DFT results

Compound & Symmetry & Theory & Calculated band gap [eV] \\
\hline
CrTa4NbB6 & P2/m & DFT-HSE06 & 0.00 \\